DFT results

Sn2PtS5Se [P3m1], +0.5% uniaxial strain along [0001] by PBE+D3(BJ) => mean electron effective mass 0.38 m_e
Ti2AgCu3 [P3m1] by SevenNet-0 (machine-learned potential) => shear modulus (Hill average) 10.44 GPa, Young's modulus (Hill average) 30.31 GPa, elastic constant C11 129.8 GPa, elastic constant C12 127.7 GPa, elastic constant C13 80.13 GPa, elastic constant C33 131.2 GPa
SnTiBa$_2$O$_6$ [P4/mmm], [001] axis strained uniaxially by +2.4% by DFT (r2SCAN) => volume 14 Å³/atom
Pb5Ti3Mn2O15 [Pmm2] by DFT (r2SCAN) => net magnetic moment 0.2 μB/atom
Ga$_3$InS$_4$ [P3m1] by vdW-DF-cx (remark: doubtful: it includes the strain energy of another functional's geometry) => formation energy -0.8 eV/atom
CuGaKAs$_2$ [P$\bar{4}$m2] by PBEsol+SOC (remark: doubtful) => density of states within about 0.2 eV of the Fermi level 0.197 states/eV per atom
Ge$_2$SeTe [Cm] by DFT (r2SCAN) => volume 26 Å³/atom
NbCu [Pm$\bar{3}$m] by RPBE => mean Fermi velocity 3.885 10⁵ m/s
Pb$_3$C$_2$Ge [I$\bar{4}$m2] by DFT (LDA) (remark: doubtful) => density of states within about 0.2 eV of the Fermi level 0.429 states/eV per atom
Pb2ZrTiO6 [Imm2], +4.5% shear strain between [010] and [001] by GLLB-SC => theoretical band gap 4.3 eV
NbTa$_2$PN$_2$ [Pm] by DFT (PBEsol) => formation energy -1.0 eV/atom
AlIn2Ga3N6 [Cm] by DFT (PBE) => shortest distance from Ga to its first shell of neighbours 1.930 Å, longest distance from Ga to its first shell of neighbours 2.037 Å
2H-barium manganese trioxide [P6$_3$/mmc], (0001)-plane biaxial strain: -1.5% by DFT (PBEsol) => strain normal to the (0001) plane 0.309 %
AlNiPtAs [Pmn2$_1$], (001)-plane biaxial strain: -0.75% by DFT (PBE) => density of states within about 0.2 eV of the Fermi level 0.317 states/eV per atom, energy relative to the unstrained cell 0.884 meV/atom, mean in-plane stress, positive in tension -1.300 GPa
SnZrS$_4$, two-dimensional (2D) nanosheet, in-plane uniaxial ε = +2.4%, ⊥ shortest lattice translation, other dimensions kept constant by DFT (LDA) => ionization energy 6.8 eV
Ta2NbW2C5 [C2/m] by DFT (LDA) => volume 11 Å³/atom
VTaSi$_4$ [C222] by DFT (LDA) => density 7.228 g/cm³, mean distance to the nearest neighbour 2.491 Å, lattice constant a 4.630 Å, lattice constant b 8.010 Å, lattice constant c 12.79 Å
Li3Ni3AgO8 [R-3m], at 5 GPa by DFT (PBE) => net magnetic moment 0.1 μB/atom
Mo$_3$WS$_5$Se$_3$ [Cm], (100)-plane biaxial strain: +0.75% by PET-MAD-S 1.6+D3(BJ) (machine-learned potential) => energy relative to the unstrained cell 1.720 meV/atom, mean in-plane stress, positive in tension 1.897 GPa
Mo$_2$NbW [C2/m] by PET-OMat-S (machine-learned potential) => bulk modulus 243 GPa
Ag$_3$ClBr$_2$ [P$\bar{6}$m2] by DFT (PBEsol) (remark: doubtful) => density 6.429 g/cm³
GaInSe$_2$ [P$\bar{3}$m1], (0001)-plane biaxial strain: +2.4% by PET-OMAD-S+D3(BJ) (machine-learned potential) (remark: without LO-TO splitting) => highest zone-center phonon frequency 259 cm-1
Ru$_2$Ba$_3$O$_7$ [I4/mmm], with the lattice vectors of Sr$_3$Ru$_2$O$_7$ by DFT (PBE) => density of states within about 0.4 eV of the Fermi level 0.444 states/eV per atom, spin polarisation near the Fermi level -19.41 %, largest spin moment on one atom 0.925 μB
HfAl$_2$BaO$_6$ [P4/mmm] by DFT (PBEsol) => hole mass (harmonic mean over directions) 1.996 m_e